Calculated properties

1. BaLaPd2Ga2, (11-20) thin film, about 9 Å thick, with Pb for the outermost Ga: HSE (remark: doubtful: this k-mesh is coarse for a metal) work function 3.5 eV
2. Ag2Cu5 (0001) (R-3m), 14.8 Å film: GGA-PBEsol (remark: doubtful) work function 4.7 eV
3. RhAsP (110) (P2_1/c), 8.0 Å film: r²SCAN work function 4.7 eV
4. Sc2Rh4Pt2B (I4/mmm), (101) surface, 18.4 Å film: HSE work function 4.7 eV
5. Sr2Cu (100) (I4/mcm), 11.4 Å film: HSE (remark: doubtful: the cells may differ in a second way, such as a distortion that only some of them made, so their differences needn't come from the stated change) work function 2.5 eV
6. Nb4Mo (101) (I4/m), 8.8 Å film: GGA-PBEsol work function 3.7 eV
7. BaRh2GaAs (100) (I4mm), 8.4 Å film: MVS work function 3.8 eV
8. YNiAl3 (Pnma), (001) surface, 10.6 Å film: HSEsol work function 3.0 eV
9. LaHf2Ir2 (I4/mmm), (100) surface, 4.5 Å film: HSE work function 3.5 eV
10. Ti5Co7 (10-10) (P-3m1), 8.2 Å film: r²SCAN (remark: doubtful) work function 4.1 eV
11. AuAg4In, (100) thin film, about 13 Å thick (on the ordered crystal's own axes), with Ni for the outermost Ag: GGA-PBEsol work function 4.8 eV
12. WRu3 (100) (I4/mmm), 5.7 Å film: HSE work function 4.8 eV